[HSE12] Ta₂WMoSe₈ (space group P1, No. 1), As atom occupying a Se lattice site (As_Se) (site 7 of 8), 1 of 16 replaced (remark: doubtful: the cells may differ in a second way, such as a distortion that only some of them made, so their differences needn't come from the stated change): density of electronic states g(E) within roughly 0.4 eV on either side of the Fermi level = 0.216 states/eV per atom
[GGA-PBEsol] MoAl₅ (space group P6₃22, No. 182), Ag atom occupying a Mo lattice site (Ag_Mo), 1 of 6 replaced: density of electronic states g(E) within roughly 0.4 eV on either side of the Fermi level = 0.284 states/eV per atom